Simulation summary

Within rev-vdW-DF2, Mo(CO)6 adsorbed on Mo(110) already carrying 4.6 CO adsorbates per square nanometre (1.75 nm² surface supercell) is found to have a shortest bond between an Mo atom of the adsorbate and an Mo atom of the surface of 2.77 angstrom, a nearest surface Mo distance from adsorbate C of 2.06 angstrom, a nearest surface Mo distance from adsorbate O of 2.14 angstrom, a length of the longest Mo-C bond within the adsorbed species of 2.41 angstrom and a length of the longest C-O bond within the adsorbed species of 1.35 angstrom. Within PBE0-D3(BJ)//ωB97X-D3(BJ), the gas-phase oxidative addition Pt(CH3)2(cod) + CH4 → PtH(CH3)3(cod) (cod: 1,5-cyclooctadiene) (remark: the same calculation in ωB97M-V missed its lab check on transition metals' reaction enthalpies; the path may end in a higher isomer of the product) is found to have an enthalpy of reaction at 298 K of 133.5 kJ mol⁻¹. Within optB88-vdW//rev-vdW-DF2, the reaction RhCl(PF3)2* + H* → Rh(PF3)2* + HCl* on Rh(111) precovered with 12.7 H per nm² (1.57 nm² cell) (remark: the same calculation in rev-vdW-DF2 missed its lab check on clean surfaces' barriers; the clean surface's cell may differ in width; the clean surface's value is doubtful) is found to have a coverage-induced shift of the transition-state energy from its clean-surface value, both relative to the gas phase of 0.22 eV. Within ωB97M-V//ωB97X-D3(BJ), the electron-induced loss of a singly charged chlorine cation from gas-phase NiOCl leaving neutral NiO and 2 free electrons (remark: not checked against measurements) is found to have a thermochemical threshold Eth(0 K) of 16.58 eV.